Calculated properties

tetragonal GaBN₂ [P4̄m2] by mBEEF (remark: doubtful: the cell and its end members may not have kept one structure) → mixing energy relative to BN and GaN in the F4̄3m structure 345.7 meV per atom